| Formula | Symmetry | Case | Functional | Quadrupole coupling eQVzz/h of ¹⁴N [MHz] | Net spin on the atom (in its Voronoi cell) [electrons] |
|---|---|---|---|---|---|
| β-Si3N4 | P63/m | Mg on Si's site, charge 0, spin 1, about Cs symmetry, nucleus: N with 2 Si at 1.73 to 1.74 Å and 1 Mg at 1.98 Å, with the most spin | r²SCAN on HSE06 geometries | 4.42 | 0.677 |